Simulation summary

crystal & space group & functional & result \\
\hline
Lu3AlO6 & Cmc21 & r2SCAN+rVV10 & lowest zone-center optical phonon frequency 77 cm^-1; ω$_{max}$(Γ) with LO–TO splitting 815 cm^-1 \\
sodium manganese vanadium oxide NaMnVO$_{4}$ & Pnma & r2SCAN+U & lowest zone-center optical phonon frequency 60 cm^-1 \\
KMn6O12 & I4/m & r2SCAN+U & lowest zone-center optical phonon frequency 70 cm^-1 \\
Tl2CdSnS4 & I-42m & r2SCAN+rVV10 & lowest zone-center optical phonon frequency 23 cm^-1; ω$_{max}$(Γ) with LO–TO splitting 366 cm^-1; max. principal static dielectric constant ε$_{s}$ 45.2 \\
magnesium nickel oxide MgNi$_{9}$O$_{10}$ & P-1 & r2SCAN+U & lowest zone-center optical phonon frequency 172 cm^-1 \\
Cd$_{2}$O(OH)$_{2}$ & P-3m1 & r2SCAN+D4 & lowest zone-center optical phonon frequency 72 cm^-1; ω$_{max}$(Γ) with LO–TO splitting 3812 cm^-1; out-of-plane ε$_{0}$ 5.89 \\
erbium zinc germanide Er$_{2}$ZnGe$_{4}$ & Amm2 & r2SCAN+rVV10 & lowest zone-center optical phonon frequency -88 cm^-1; highest zone-centre vibrational wavenumber excluding the longitudinal-optical (LO) shift 286 cm^-1 \\
CaLaFeSbO$_{6}$ & P1 & r2SCAN+U & lowest zone-center optical phonon frequency 85 cm^-1 \\